Computed values

Compound & Symmetry & System & Method & Remark & Result \\
\hline
amorphous 1:3:6 indium-gallium-zinc oxide & - & Ga atom (bonded to 4 O; 3.50 Å from the defect) at an O vacancy (charge +2; the missing O was bonded to 1 Ga and 3 Zn; nearest metals Zn at 2.0 Å, Zn at 2.1 Å, Zn at 2.1 Å, Ga at 2.5 Å and Zn at 3.2 Å) & HSE06 on r2SCAN geometries & such values missed their lab check; a learned potential made the glass & C_Q (e²qQ/h) of ⁷¹Ga 13.7 MHz \\
gaseous LaCl2(NHtBu) & - & name: (tert-butylamido)dichlorolanthanum & binary-encounter-Bethe (BEB) theory on Hartree-Fock orbitals with an ωB97M-V threshold & not checked against measurements & Maxwellian electron-impact ionization rate coefficient at T_e = 2 eV 5.9e-16 m³/s; Maxwellian electron-impact ionization rate coefficient at T_e = 3 eV 4.8e-15 m³/s; Maxwellian electron-impact ionization rate coefficient at T_e = 5 eV 3.2e-14 m³/s; Maxwellian electron-impact ionization rate coefficient at T_e = 10 eV 1.7e-13 m³/s \\
M-phase (P21/c) Hf0.5Zr0.5O2 (001) film with 6 layers of metal ions and vacuum on both sides & - & alternate Hf and Zr planes, 2×1 cell, no passivation, 1 Sr for Hf and 1 V_O per 53 Å² of cell area, dopants just beneath the outermost cation layer of the face with the lower vacuum level before doping & one-shot HSE06 on r2SCAN+rVV10 orbitals and geometries & not checked against measurements; includes a lasting rearrangement of the host & ΔE_sol (host + rock-salt SrO → doped host + monoclinic HfO2) 0.326 eV per Sr \\
S substituting for Si at the metastable form of the coincidence interface of Si-terminated NiSi2(111) with N-terminated TiN(111) & - & substituting for Si 2.0 Å from the interface plane, one solute atom per 0.88 nm², matched at 7:12 surface cells, rotated by 10.9°, TiN strained by -2.8% and -2.8% & r2SCAN & not checked against measurements; an idealized interface, with no sites tried inside the TiN; the clean interface may be only metastable; the solute relaxes over 1 Å off that site & segregation energy E_seg (zero: solute substituting in bulk NiSi2, negative: bound) -1.03 eV \\
gas-phase oxidative addition Pt(CH3)2(cod) + SiH2Cl2 → Pt(SiH2Cl)(CH3)2(cod)Cl & - & cod: 1,5-cyclooctadiene & r2SCAN-D4//ωB97X-D3(BJ) & the same calculation in ωB97M-V missed its lab check on activation energies; part of the path wasn't followed, so the barrier may be higher & singlet TS enthalpy at 298 K with respect to the isolated reactants 91.3 kJ/mol \\
step AlI* → Al* + I* on the Al/Rh-terminated RhAl(110) surface with a P precoverage of 7.9 nm⁻² & - & in-plane cell area 1.01 nm² & harmonic transition-state theory on RPBE//rev-vdW-DF2 & the surface itself rearranges; the layer rearranges into a lower form than its reference; the layer has a lower arrangement that the search missed; counts from the reactant's rearranged layer; the search may have missed a lower arrangement of the layer & log10 of the forward rate constant in s⁻¹ at 200 °C -2.9; log10 of the forward rate constant in s⁻¹ at 300 °C -0.2; log10 of the forward rate constant in s⁻¹ at 400 °C 1.6 \\
decomposition of *Mo(PF3)6 to *Mo(PF3)5 and *PF3 on CO-modified Mo(110) (CO coverage 8.0 nm⁻²) & - & in-plane cell area 1.75 nm² & optB88-vdW//rev-vdW-DF2 & the same calculation in rev-vdW-DF2 missed its lab check on clean surfaces' barriers; the clean surface's value is doubtful & ΔΔE_TS (covered − clean, each vs. gas phase) 0.12 eV \\
amorphous In-Ga-O with In:Ga = 1:2 & - & 13 O atoms (those within 4 Å of the defect) at an O vacancy (charge 0; the missing O was bonded to 3 Ga; nearest metals Ga at 1.6 Å, Ga at 1.7 Å, Ga at 2.3 Å, Ga at 2.9 Å and Ga at 3.1 Å) & r2SCAN & not checked against measurements; a learned potential made the glass & site-averaged initial-state O 1s CLBE shift relative to the same sites without the defect -0.01 eV \\
amorphous In-Zn-O with In:Zn = 1:3 & - & Zn atom (with a share of the trapped electrons; neighbours O at 1.98, 2.06 and 2.15 Å; nearest metal Zn at 2.44 Å; 1.75 Å from the defect) at an O vacancy with one H 3.7 Å away (charge -1; as H on metal; the missing O was bonded to 4 Zn; the metals nearest to the vacant site are Zn at 1.3 Å, Zn at 1.7 Å, Zn at 1.7 Å, Zn at 2.8 Å and In at 3.3 Å) & r2SCAN ΔSCF & not checked against measurements; a learned potential made the glass; it may ionize in a larger cell; metals trap two of the electrons, and in HSE06 such forms are almost never as stable as charge +1; includes a lasting rearrangement of the glass; without the cell's charged background, about 0.2 eV higher per unit of positive charge & Zn 2p core-level binding energy shift relative to the Zn average in the defect-free film -0.31 eV \\
antiferrodistortive SrTiO3 & - & Na_Sr, charge -1, atom: Sr with 12 O at 2.65 to 2.88 Å, 3.9 Å from the defect & r2SCAN ΔSCF & such values missed their lab check, which had only other elements & Sr 3d core-level binding energy shift from the defect-free crystal 0.05 eV; initial-state Sr 3d binding-energy shift with respect to the pristine crystal 0.05 eV; final-state contribution to the Sr 3d core-level shift relative to the perfect crystal 0.00 eV \\
a free-standing (001) film of 6 cation layers cut from antipolar orthorhombic (Pbca) ZrO2 & - & indexed on a 10.1 × 5.3 × 5.1 Å cell, bare, doped with 2 La for Zr and 1 O vacancy per 53 Å² cell, dopants in the second cation layer & r2SCAN on r2SCAN+rVV10 geometries & not checked against measurements & La dopant formation energy with hexagonal La2O3 as source and monoclinic ZrO2 as sink -0.297 eV per La; change in the vacuum level difference across the slab relative to the undoped slab (surface closer to the dopants minus surface farther away) 1.29 eV \\
an O vacancy near the interface of SiO2 on Si(001) & - & 1.1 Å into the amorphous SiO2 from interface 1 & HSE06 & one site in one model; one charge is only metastable; this method missed its lab check & E_t − E_v (+2/0), Si -0.67 eV; E_t − E_v (+1/0), Si -1.91 eV \\
aqueous H2O2 + HCl oxidation of the Si–H bond of Si(OH)–H on the edge of a Si₁₀ cage (H-capped cluster model of Si(100)) & - & stepwise oxidation by 1 molar preassociated etchant with 3 added explicit waters & LC-ωPBE-D3(BJ)/SMD//B3LYP-D4 & this method missed its lab check & complexation free energy at 25 °C (reactant complex minus separated reactants) 20.9 kJ/mol; ΔG‡(TS1) vs. separated reactants (Si–O formation + H transfer, 25 °C) 42.5 kJ/mol; Gibbs free energy of the first intermediate (adduct) relative to the separated reactants at 25 °C 32.8 kJ/mol; free energy of intermediate 2 (an adduct) with respect to the isolated reactants at 25 °C 42.4 kJ/mol; Gibbs energy of the third transition state relative to the separated reactants (H-O forms, Si-H breaks, O-O breaks and 2 H transfers, 25 °C) 123.2 kJ/mol; G(product complex) − G(separated reactants) at 25 °C -433.0 kJ/mol \\
bare anatase TiO2(001) & - & etch step CCl4(g) → CCl3 (near the surface, with no covalent bond to it) + Cl (on 1 Ti), with the surface's Ti-O and Ti-O parted, where the CCl3 is held as a cation (CCl4 breaking its C-Cl bond), 1.28 nm² cell & r2SCAN+rVV10 & the saddle may be that of another motion; the surface is metastable, as it has a lower form & difference in zero-point energy between the transition state and the adsorbed state (TS minus adsorbed) 0.01 eV; ZPE correction to E_TS (referenced to separated reactants) 0.03 eV \\
BN & F-43m & Zn on B's site next to a vacancy of B, in the lowest form on its migration path & r2SCAN & the pair may not be bound; not checked against measurements & lowest eigenvalue of the elastic dipole tensor in charge state -4, with the Fermi level at the VBM (positive for lattice expansion) 35.0 eV; elastic dipole P_mid (intermediate eigenvalue, positive for outward expansion of the crystal), charge -4, E_F = VBM 35.2 eV; highest elastic dipole principal value for the defect with charge -4, Fermi level at the top of the valence band (expansion positive) 36.4 eV \\
Si(100)-(2×1), with one F on each dimer atom & - & O atom (in C2H5O; bonded to C, and to Si of the surface) of reacted Si(OEt)4 (split into C6H15FO3Si (with F from the slab, with no bond to the surface) and C2H5O (on Si)), coverage 0.85 per nm² & PBEsol ΔSCF on r2SCAN+rVV10 geometries & its lab check passed, but had no case like this; other products may be lower & O 1s core ionization energy (relative to the vacuum level of the surface with no adsorbate, calibrated using one experimental peak) 537.36 eV \\
monoclinic HfO2 & - & Lu_Hf–Nb_Hf center, charge -1, spin 1/2, about C1 symmetry, nucleus: Nb with 7 O at 2.00 to 2.27 Å, part of the defect and with the most spin & HSE06 & transition-metal guests' couplings missed their lab check; much of the isotropic part may be the PAW potential's error; the PAW potential put a test molecule's isotropic part far off; the orbital term is left out, and may be large & smallest-magnitude principal value of the ⁹³Nb hyperfine tensor -64.1 MHz; intermediate-magnitude principal value of the ⁹³Nb hyperfine tensor -254 MHz; ⁹³Nb HFC principal value (largest in magnitude) -441 MHz; core-polarization contribution to the ⁹³Nb isotropic hyperfine coupling constant -49.1 MHz \\
bond scission in adsorbed CH3C(CH2)NCH yielding CH2C(CH2)NCH* + H* on the Ni/Si termination of NiSi(010) (Miller indices for b < a < c) & - & - & optB88-vdW//rev-vdW-DF2 & the same calculation in rev-vdW-DF2 missed its lab check & E_a from the adsorbed reactant 1.01 eV \\
cyclo[CH(SiCl3)CHCHCHCH](a) → cyclo[CH(SiCl2)CHCHCHCH](a) + Cl(a) step on a Mo5Si3(110) slab with Si termination & - & - & optB88-vdW//rev-vdW-DF2 & the same calculation in rev-vdW-DF2 missed its lab check & E_a from the adsorbed reactant 0.94 eV; transition-state energy referenced to the vapour-phase reactant -0.74 eV \\
HfO2 (polar orthorhombic, No. 29) doped with La and V on 3.12% and 3.12% of the cation sites respectively & - & zero stress, single Hf30LaVO64 SQS, homogeneous polarization switching via Pbcm, O ions crossing the cation planes & r2SCAN & not checked against measurements & transition-state energy for polarization switching, relative to the initial polar state 165.4 meV per formula unit; reaction energy of polarization switching, E_final − E_initial, without dopant rearrangement -0.3 meV per formula unit; half the switched polarization along c 73.9 μC/cm2 \\
RhF6/Zn(C2H5)2 thermal ALD process for Rh on Rh(111) & - & doses: 10 Pa for 2 s then 100 Pa for 10 s, with 5 s purges & a mean-field microkinetic model on optB88-vdW//rev-vdW-DF2 (worse than guessing on published processes) & this model missed its lab check; no growth of Rh, with solid C favoured; that may be false, as this functional puts deposition too far uphill; a gap in growth may be false, as a full layer can jam in the model & net number of Rh atoms deposited per unit area per cycle at 200 °C 0.00 atoms/nm² \\
amorphous Ga-Zn-O with Ga:Zn = 1:5 & - & Ga atom (bonded to 4 O; 3.22 Å from the defect) at an O vacancy with one H 2.8 Å away (charge -1; as H on metal; the missing O was bonded to 1 Ga and 2 Zn; the metals nearest to the vacant site are Zn at 1.5 Å, Ga at 1.6 Å, Zn at 1.9 Å, Zn at 3.2 Å and Zn at 3.5 Å) & HSE06 on r2SCAN geometries & such values missed their lab check; a learned potential made the glass; metals trap two of the electrons, and in HSE06 such forms are almost never as stable as charge +1 & C_Q (e²qQ/h) of ⁷¹Ga 15.4 MHz \\
the reaction Si3H8* → SiH3SiH2* + SiH3* on Si-terminated CoSi2(111) precovered with 5.4 Co per nm² & - & 1.12 nm² cell & harmonic transition-state theory on r2SCAN+rVV10//rev-vdW-DF2 & the same calculation in rev-vdW-DF2 missed its lab check on clean surfaces' barriers; may include the slab's own magnetism; a pose with a barely broken bond is lower; an adsorbed state may be short-lived; it may split as it lands; the program warned about an electronic state; the path may rise further; only an estimate, as no saddle converged & log10 of the forward rate constant in s⁻¹ at 200 °C 9.7; log10 of the forward rate constant in s⁻¹ at 300 °C 10.3; log10 of the forward rate constant in s⁻¹ at 400 °C 10.7 \\
protolytic elimination of HBr from MoO2Br2 + CH3SH to form MoO2(CH3S)Br in the gas phase & - & - & transition-state theory with Eckart tunneling on CCSD(T)//ωB97X-D3(BJ) & the same calculation in ωB97M-V missed its lab check on rates; its basis overbinds saddles with such heavy atoms, so the barrier is probably too low & log10 k_HPL at 100 °C (k in cm³/molecule/s) -23.0; log10 k_HPL at 200 °C (k in cm³/molecule/s) -21.2; log10 k_HPL at 300 °C (k in cm³/molecule/s) -20.0; log10 k_HPL at 400 °C (k in cm³/molecule/s) -19.2 \\